DFT results

| compound | system | theory | remark | magnitude of the electrostatic potential step across a lone MoSiGeN4 layer on this lattice [V] | change in the electrostatic potential step (vacuum above minus below) [mV] | switchable 2D polarization (half the magnitude of the change in the vertical dipole per area) [pC/m] | interlayer binding energy (in AbBcBbA CaAbAaC stacking) [meV/Å²] | sliding barrier (out of AbBcBbA CaAbAaC stacking) [meV per unit cell] | sliding barrier per area (out of AbBcBbA CaAbAaC stacking) [meV/Å²] |
|---|---|---|---|---|---|---|---|---|---|
| a bilayer of MoSiGeN4 (N-Si-N-Mo-N-Ge-N from the bottom) sliding from AbBcBbA BcCaCcB to AbBcBbA CaAbAaC stacking | sites lettered from the bottom, anions in capitals | r2SCAN+rVV10 | not checked against measurements | 0.527 | -241.7 | 1.070 | 27.11 | 17.25 | 2.300 |